We ran DFT (LDA) on ZnHg3Te4 (space group Amm2) and found that its lowest optical phonon at the zone centre (negative if imaginary) is 16.14 cm⁻¹. We ran MACE-MPA-0+D3(BJ) (machine-learned potential) on SrCaSb (space group I4/mmm) (at p = 4 GPa) and found that its lowest optical phonon at the zone centre (negative if imaginary) is 63.00 cm⁻¹. We ran SevenNet-l3i5 (machine-learned potential) on Co2Sn3 (space group P-3m1) (constrained to the Co2In3 lattice) and found that its lowest optical phonon at the zone centre (negative if imaginary) is 54.07 cm⁻¹. We ran rVV10 on 1T-TaSe2 (space group P-3m1) and found that its lowest optical phonon at the zone centre (negative if imaginary) is 138.7 cm⁻¹. When Cd2HgSTe2 (space group Imm2) is calculated with MACE-MPA-0 (machine-learned potential), the lowest optical phonon at the zone centre (negative if imaginary) is 24.42 cm⁻¹. We ran hybrid DFT (HSE06) on TaGe2 (space group I4/mmm) and found that its lowest optical phonon at the zone centre (negative if imaginary) is 166.2 cm⁻¹. We ran WC on CsRbHCl (space group R3m) and found that its lowest optical phonon at the zone centre (negative if imaginary) is 50.10 cm⁻¹. We ran rVV10 on TeSe3O8 (space group Ama2) and found that its lowest optical phonon at the zone centre (negative if imaginary) is -29.72 cm⁻¹. We ran hybrid DFT (HSE06) on TiRh7 (space group Fm-3m) (+1% equibiaxial strain in (001)) and found that its lowest optical phonon at the zone centre (negative if imaginary) is 119.1 cm⁻¹. When L12 Pt3Pd is calculated with EAM (force field), the lowest optical phonon at the zone centre (negative if imaginary) is 103.2 cm⁻¹. When PdSeO3 (space group P21/m) (-2.4% biaxial strain in the (001) plane) is calculated with rVV10, the lowest optical phonon at the zone centre (negative if imaginary) is 95.07 cm⁻¹. We ran DFT (r2SCAN) on PtPdNi2Si2 (space group P4mm) and found that its lowest optical phonon at the zone centre (negative if imaginary) is 104.5 cm⁻¹. We ran DFT (r2SCAN) on ScAu4 (space group I4/m) (+2.4% uniaxial strain along [110]) and found that its lowest optical phonon at the zone centre (negative if imaginary) is 68.96 cm⁻¹. When Hg3Se2Te (space group P3m1) (on the lattice of Cd3Se2Te) is calculated with DFT (r2SCAN), the lowest optical phonon at the zone centre (negative if imaginary) is 13.05 cm⁻¹. When Na2HgSiS4 (space group I-42m) is calculated with DFT (r2SCAN), the lowest optical phonon at the zone centre (negative if imaginary) is 45.39 cm⁻¹. When SrCa2Zn (space group P4mm) is calculated with PET-OMAD-S (machine-learned potential), the lowest optical phonon at the zone centre (negative if imaginary) is 76.96 cm⁻¹. When hcp Ru (space group P63/mmc) (+2% uniaxial strain along [1-100], other dimensions held) is calculated with GFN1-xTB (tight binding), the lowest optical phonon at the zone centre (negative if imaginary) is 149.2 cm⁻¹. We ran BEEF-vdW on BeInAlSe4 (space group I-4) and found that its lowest optical phonon at the zone centre (negative if imaginary) is 78.60 cm⁻¹. When Cs4Au2PBi (space group Amm2) is calculated with DFT (PBEsol), the lowest optical phonon at the zone centre (negative if imaginary) is 23.37 cm⁻¹. When Ba6NaCd2In3 (space group Immm) (-1% equibiaxial strain in (010)) is calculated with DFT (PBEsol), the lowest optical phonon at the zone centre (negative if imaginary) is 22.69 cm⁻¹. We ran DFT (r2SCAN) on In2PbI6 (space group R3) and found that its lowest optical phonon at the zone centre (negative if imaginary) is 30.94 cm⁻¹, its mean electronic relative permittivity is 5.310 and its long-wavelength refractive index (mean over directions) is 2.304. When MnIrCoGe (space group F-43m) (at p = 12 GPa) is calculated with DFT (PBEsol), the lowest optical phonon at the zone centre (negative if imaginary) is 201.1 cm⁻¹. When MgSnO2 (space group I4mm) (+1% equibiaxial strain in (100)) is calculated with DFT (LDA), the lowest optical phonon at the zone centre (negative if imaginary) is 221.0 cm⁻¹. We ran MACE-MPA-0 (machine-learned potential) on Sr4ZnCdBi4 (space group Cm) (+3.6% equibiaxial strain in (001)) and found that its lowest optical phonon at the zone centre (negative if imaginary) is 37.32 cm⁻¹. When CrCo2 (space group P6_3/mmc) is calculated with hybrid DFT (HSE06), the lowest optical phonon at the zone centre (negative if imaginary) is 89.85 cm⁻¹. We ran DFT (PBEsol) on Ti5Te (space group Cmmm) (at p = 12 GPa) and found that its lowest optical phonon at the zone centre (negative if imaginary) is -77.13 cm⁻¹. When HfZrNiSi3 (space group Amm2) is calculated with MACE-MPA-0 (machine-learned potential), the lowest optical phonon at the zone centre (negative if imaginary) is 93.68 cm⁻¹. When C6N4 (space group P21/c) (at 0.5 GPa) is calculated with PET-OMat-S+D3(BJ) (machine-learned potential), the lowest optical phonon at the zone centre (negative if imaginary) is 48.90 cm⁻¹. When TiPtAl (space group P6_3/mmc) (+2.4% strain along the [11-20] axis, no transverse cell relaxation) is calculated with PET-MAD-S 1.6 (machine-learned potential), the lowest optical phonon at the zone centre (negative if imaginary) is 68.33 cm⁻¹. When BiTeF (space group P6_3mc) (-1% equibiaxial strain in (0001)) is calculated with PET-MAD-S 1.6 (machine-learned potential), the lowest optical phonon at the zone centre (negative if imaginary) is 12.60 cm⁻¹. We ran DFT (PBEsol) on cubic Laves phase TaCr2 and found that its lowest optical phonon at the zone centre (negative if imaginary) is 153.8 cm⁻¹. We ran DFT (PBEsol) on alpha-V2O5 and found that its lowest optical phonon at the zone centre (negative if imaginary) is 63.02 cm⁻¹, its mean electronic relative permittivity is 5.456 and its long-wavelength refractive index (mean over directions) is 2.336. When it is measured, the electronic permittivity is 4 and the refractive index is 2.42.